tantalum nickel phosphide TaNiP<sub>2</sub> [Pnma, #62], r²SCAN geometry, b < a < c setting | PBEsol + Boltzmann transport with a constant relaxation time (remark: the same calculation in r2SCAN missed its lab check on Hall coefficients for a constant mean free path) | ordinary weak-field Hall coefficient at 295 K (negative if electron-like) (field along a) 10.6 ×10⁻¹⁰ m³/C | ordinary weak-field Hall coefficient at 295 K (negative if electron-like) (field along b) 2.94 ×10⁻¹⁰ m³/C | ordinary weak-field Hall coefficient at 295 K (negative if electron-like) (field along c) 1.41 ×10⁻¹⁰ m³/C | ordinary weak-field Hall coefficient at 295 K (negative if electron-like) (averaged over directions) 4.99 ×10⁻¹⁰ m³/C
MoF<sub>5</sub> + HI → MoF<sub>4</sub>I + HF (gas-phase protonolysis) | transition-state theory with Eckart tunneling on r²SCAN-D4//ωB97X-D3(BJ) (remark: the same calculation in ωB97M-V missed its lab check on rates) | log10 of the rate constant in cm³ molecule⁻¹ s⁻¹ (100 °C, high-pressure limit) -14.1 | log10 of the rate constant in cm³ molecule⁻¹ s⁻¹ (200 °C, high-pressure limit) -13.9 | log10 of the rate constant in cm³ molecule⁻¹ s⁻¹ (300 °C, high-pressure limit) -13.8 | log10 of the rate constant in cm³ molecule⁻¹ s⁻¹ (400 °C, high-pressure limit) -13.7
single gas-phase pair of neutral Sr and Ba atoms, pair energy minus the sum of the isolated-atom energies, lowest state found | scalar-relativistic CCSD(T) (remark: not checked against measurements) | interaction energy (0.8 Å apart) 631.8 eV | interaction energy (0.9 Å apart) 411.5 eV | interaction energy (1 Å apart) 281.0 eV | interaction energy (1.1 Å apart) 196.7 eV | interaction energy (1.2 Å apart) 138.8 eV | interaction energy (1.3 Å apart) 99.63 eV
dipolar dissociation (DD) channel e⁻ + CF<sub>2</sub>I<sub>2</sub> → F⁻ + [CFI<sub>2</sub>]⁺ + e⁻ (gas phase) | r²SCAN-D4//ωB97X-D3(BJ) (remark: not checked against measurements) | thermochemical threshold energy at 0 K 8.99 eV
Br-adsorbed Si(100) (θ = 10.2 Br/nm², clean starting surface: p(2×2), buckled dimers), 1.18 nm² supercell | r²SCAN+rVV10 (remark: a rebuilt layer, which a real surface needn't reach) | mean Bader charge (added Br bonded to 1 Si) -0.67 e | mean Br-Si bond length (added Br bonded to 1 Si) 2.227 Å
pristine W(110), reaction Mo(NMe2)4 → Mo(NMe2)3* + NMe2* (Mo(NMe2)4 = tetrakis(dimethylamido)molybdenum) at a full inhibitor layer of acetylacetone (enol) (bound by Hacac → C5H7O2* + ½ H2; 2.7 per nm²), less one molecule per cell,, surface cell area 1.48 nm² | r²SCAN+rVV10 (remark: not checked against measurements; from a constrained structure, not a true saddle; the top may be a constrained point on the way into the layer) | transition-state energy (relative to the separated reactants) 0.07 eV | shift of the transition-state energy by the inhibitor (inhibited less uninhibited surface, each at its best site) 4.88 eV
wurtzite ZnO [P63mc], vacancy of Zn, charge -1, spin 1/2, about Cs symmetry, nucleus: Zn with 4 O at 1.92 to 2.01 Å, 2.01 Å from the atom with the most spin | PBEsol on HSE06 geometries (remark: the isotropic part lacks core polarization) | isotropic ⁶⁷Zn hyperfine coupling a -12.3 MHz | axial ⁶⁷Zn hyperfine coupling b (A∥ = a + 2b) 2.49 MHz
amorphous 1:3:6 indium-gallium-zinc oxide, O atom (bonded to 1 Ga and 3 Zn; 3.28 Å from the defect) at interstitial H (charge -1; as a hydroxyl; nearest metals Ga at 2.3 Å, Zn at 2.4 Å, Zn at 2.7 Å, Zn at 2.8 Å and In at 3.0 Å) | r²SCAN (remark: such values missed their lab check; a learned potential made the glass; metals trap two of the electrons, and in HSE06 such forms are almost never as stable as charge +1) | quadrupole coupling C_Q of ¹⁷O -1.45 MHz | field-gradient asymmetry η 0.89